Calculated properties

* monoclinic HfO₂ [P2₁/c], Br_O center, O site with Hf coordination number 3 and average bond distance 2.08 Å, supercell moment 0 μB for charge +1, 1 μB for charge 0: DD-r2SCAN (remark: the host also self-traps holes; such values missed their lab check) Eem for hole capture at q = 0 (vertical, if radiative) 4.69 eV